r2SCAN meta-GGA gives trigonal Fe2AlO6 [P321] (remark: the magnetic order is undecided) a largest atomic moment of 2.94 μB, a magnetisation of 0.15 T, a size of the spin polarisation at Fermi level of 83 % and a lead of parallel spins over the best other order of -54 meV per magnetic atom.
r2SCAN meta-GGA gives a (2 0 1)-oriented surface of tetragonal LaMg4Cu2 [P4_2/mnm] a surface energy of 0.99 J/m2.
r2SCAN+rVV10 predicts that orthorhombic perovskite YInO3 has a density of 6.52 g/cm³, an energy above competing phases of 33 meV/atom and a cohesive energy of 5.97 eV/atom.
r2SCAN meta-GGA gives a (0 1 0)-oriented surface of orthorhombic TiPtZn2 [Cmcm] a work function of 4.31 eV.
r2SCAN+D4 gives rhombohedral BiAs [R3m] a magnetic moment of 0.00 μB/atom.
r2SCAN meta-GGA gives tetragonal ScHf4TaGe4 [P4/m] a density of 11.08 g/cm³, an energy above competing phases of 39 meV/atom, a cohesive energy of 6.01 eV/atom and a states at Fermi level of 0.58 per eV per atom.
r2SCAN+rVV10 gives orthorhombic YInSe3 [Pnma] a computed band gap of 1.35 eV.
r2SCAN meta-GGA predicts that trigonal Sc15In32GaO72 [P3] has a volume of 12.4 Å³/atom.